According to LAK on r2SCAN geometries, an O atom (bonded to 4 In; 3.71 Å from the defect) at interstitial H (charge +1; as a hydroxyl; nearest metals In at 2.4 Å, In at 2.7 Å, In at 2.8 Å, In at 2.9 Å and In at 3.3 Å) in amorphous In-Zn-O with In:Zn = 2:1 (remark: such values missed their lab check; a learned potential made the glass) has a ¹⁷O quadrupole coupling constant (C_Q) of -2.68 MHz.
According to r²SCAN, copper diffusion by exchange with a vacancy in nickel monosilicide (NiSi) (Pnma) (Si sublattice, paired with V_Si, lattice parameters b < a < c) (remark: not checked against measurements; activation energies built on it missed their lab check) has a migration energy along [010] of 1.05 eV, an upper-bound activation energy for migration in three dimensions of 1.50 eV and a highest transition-state energy among the impurity hops, referenced to the ground-state impurity–vacancy complex of 0.55 eV.
According to r2SCAN+rVV10, the etch step (*Ge)2(*GeBr)GeBr → (*Ge)2GeBr2 + *Ge (Br moving from its neighbour; once the site has reacted with 1 Br2) on clean Ge(100)-p(2×2) with buckled dimers (simulation cell with a 1.28 nm² cross-section parallel to the surface) (remark: this method missed its lab check on barriers; other bonds change too; the product isn't quite the equation's; the saddle covers only part of the step; the saddle may be that of another motion) has an activation energy of the reverse reaction of 0.59 eV.
At the r2SCAN on r2SCAN+rVV10 geometries level, reacted SF4 (split into F3S (on Ru) and F (on Ru)) on uncovered (0001) face of ruthenium (surface concentration Γ = 0.99 nm⁻²) (remark: other products may be lower) shows a work function after adsorption of 5.71 eV.
According to r2SCAN+rVV10, a free-standing (-111) film of 2 cation layers cut from monoclinic (P21/c) Hf0.5Zr0.5O2 (Hf and Zr in alternate planes, with 4 × (O replaced by 2 F) on each face per 44 Å² cell) (remark: not checked against measurements; it may have no barrier to the lower form; only metastable) has an in-plane polar displacement of cations relative to anions at the film centre (magnitude) of 0.020 Å and an unsigned cation–anion polar displacement along the film normal at mid-thickness of 0.037 Å.
According to harmonic transition-state theory on optB88-vdW//rev-vdW-DF2, isomerization of cyclic CCCHCHCH(ads) to CCHCHCHC(ads) over Al/Rh-terminated RhAl (110) (remark: the same calculation in rev-vdW-DF2 missed its lab check on barriers) has a log10 k_fwd (s⁻¹) at 200 °C of 4.0, a log10 k_fwd (s⁻¹) at 300 °C of 5.6, a log10 k_fwd (s⁻¹) at 400 °C of 6.7 and a log10(k_−1/s⁻¹), reverse step, T = 300 °C of 8.3.
According to optB88-vdW//rev-vdW-DF2, an adlayer of C* on ScSi(010) (Sc/Si termination, c < a < b) (1.16 nm² of surface per periodic cell) (remark: not checked against measurements; the surface itself rearranges; lies above a mixture of thinner and denser layers in rev-vdW-DF2) has an E_form per adsorbate (mean, 6.9 nm⁻², reference states CH4(g), H2(g)) of 2.09 eV and an E_form per adsorbate (mean, 8.6 nm⁻², reference states CH4(g), H2(g)) of 2.00 eV.
According to r2SCAN+rVV10, 2D MoS2 (one monolayer thick) after uptake of 11.5 H atoms per nm² (simulation cell with a 1.40 nm² cross-section parallel to the surface) (remark: a rebuilt layer, which a real surface needn't reach) has a mean QTAIM (Bader) atomic charge in the starting surface, surface S subsequently bonded to 1 added H of -0.66 e, a q_S from Bader analysis, averaged over surface S with 1 bonded added H, after modification of -0.32 e, a mean S–Mo back-bond length before modification, for back bonds that stay intact, surface S bonded to 1 of the added H of 2.403 Å and a mean S–Mo back-bond length after modification, intact back bonds of surface S bonded to 1 added H of 2.553 Å.